Computed values

Y₂ScCu₃Al₃ (Amm2, No. 38)
functional: r²SCAN
energy of formation: -0.48 eV per atom